Simulation summary

the reaction Ru(Me-amd)2(CO)2* → Ru(Me-amd)(CO)2* + Me-amd* on Ru(10-15), Me-amd: N,N'-dimethylacetamidinate; rev-vdW-DF2 (remark: this method missed its lab check); activation barrier from the adsorbed reactant 0.14 eV; energy of the transition state relative to the gas-phase reactant -5.53 eV